First-principles data

LAK on r²SCAN geometries run on amorphous-phase InGaZnO4, O atom (neighbours Zn at 1.99 Å (which has 4 O), In at 2.15 Å (4 O), In at 2.18 Å (5 O), In at 2.34 Å (6 O); 1.94 Å from the defect) at an O vacancy (charge +2; the missing O was bonded to 2 In and 2 Zn; nearest metals Zn at 2.0 Å, In at 2.2 Å, In at 2.5 Å, Zn at 2.6 Å and Ga at 3.1 Å) (remark: such values missed their lab check; a learned potential made the glass; includes a lasting rearrangement of the glass) finished: quadrupole coupling C_Q of ¹⁷O = 2.94 MHz, field-gradient asymmetry η = 0.14